Computed values

[r2SCAN+rVV10] SiOCH, modeled as methylated amorphous SiO2 with 2.8 Si-CH3 and 1.4 OH per nm², (dimethylamino)trimethylsilane adsorbed, 1.45 nm² of surface per supercell (remark: not checked against measurements; one patch of a glass that a learned potential made; the slab may have a lower form): molecular adsorption energy (negative if bound) = -0.84 eV
[optB88-vdW//r2SCAN+rVV10] clean W(110), tetrakis(ethylmethylamido)hafnium adsorbed on a full inhibitor layer of butanal (bound by butanal → C4H7O* + ½ H2; 4.0 per nm²), less one molecule per cell,, 1.48 nm² of surface per supercell (remark: not checked against measurements): molecular adsorption energy (negative if bound) = -1.35 eV
[ωB97M-V//r2SCAN+rVV10] Cl-covered m-HfO2(-111) (terminal: 2.3 nm⁻², bridging: 6.9 nm⁻²), HfCl4 adsorbed, 1.31 nm² of surface per supercell (remark: not checked against measurements; includes the strain of a crowded layer): molecular adsorption energy (negative if bound) = -0.63 eV
[optB88-vdW//r2SCAN+rVV10] clean TiN(100) surface, bis(cyclopentadienyl)ruthenium adsorbed, 1.16 nm² of surface per supercell (remark: not checked against measurements): molecular adsorption energy (negative if bound) = -0.75 eV